Task: estimate the r2SCAN result for an O atom (neighbours Zn at 1.90 Å (which has 4 O), Zn at 1.91 Å (4 O), In at 2.09 Å (4 O); 2.4 Å from the defect) at an O vacancy with one H 4.1 Å away (charge 0; as H on metal; the missing O was bonded to 1 In, 1 Ga and 1 Zn; the metals nearest to the vacant site are In at 2.2 Å, Zn at 2.3 Å, In at 2.5 Å, Zn at 2.5 Å and Zn at 3.2 Å) in a-InGaZnO₄ (cooling rate 3 K/ps) (remark: a learned potential made the glass; the structure isn't a minimum in HSE06; it may ionize in a larger cell; this form is never the stable one in HSE06).
Answer: spin-up minus spin-down s-electron count in the atomic PAW sphere 0.005 electrons and p component of the local spin magnetization in the PAW sphere 0.032 electrons